Within r2SCAN+rVV10, a free-standing (100) film of 6 cation layers cut from polar orthorhombic (Pca21) Hf0.5Zr0.5O2 (polar axis c, Hf and Zr in alternate planes, with 1 NH3 taken up on each face per 26 Å² cell) (remark: the same calculation in HSE06 missed its lab check; sensitive to the arrangement of H; the k-mesh can miss a band edge) is found to have an ionization energy from the bulk VBM at the positive polar surface of 6.58 eV and a bulk-referenced ionization potential of the negatively polarized surface of 6.82 eV.
Within r2SCAN+rVV10, a free-standing (101) film of 8 cation layers cut from polar orthorhombic (Pca21) HfO2 (polar axis c, in-plane lattice relaxed, with areas as cut, bare, faces named by its polarization as cut) (remark: not checked against measurements; the film left that phase as it relaxed, and what it became depends on the search; the k-mesh can miss a band edge) is found to have an ionization energy at the positive polar face of 7.15 eV, a VBM depth below the vacuum level of the negative polar face of 7.16 eV, an electron affinity of the positive polar surface of 2.51 eV, an electron affinity E_vac − EC on the side with negative bound polarization charge of 2.51 eV and a theoretical bandgap energy (counting any surface states) of 4.6 eV.